FeNi (R-3m) by PET-OMat-S (machine-learned potential) => ΔE relative to the CsCl-type structure -87.57 meV atom⁻¹